Calculated properties

Formula & System & Functional & Remark & Result \\
\hline
3C-SiC & Br interstitial migration, +1 charge state & RPA+ on r²SCAN's orbitals & r2SCAN's barrier changed by -0.31 eV from the smaller supercell to the larger, so it may not be converged in the cell's size; In r2SCAN a form with the displaced host atom further from the guest, or the host further rearranged, lies up to 0.4 eV below the lowest compact form; this method missed its lab check & ΔE$_{m}$ for three-dimensional migration 1.51 eV \\
corundum Al$_{2}$O$_{3}$ & F interstitial migration, -1 charge state & r2SCAN & this method missed its lab check & ΔE$_{m}$ for three-dimensional migration 2.41 eV \\
monoclinic HfO$_{2}$ & S–vacancy pair moving on the O sublattice, +2 charge state & HSE06 & - & energy barrier for migration within the (1 0 0) plane 2.47 eV \\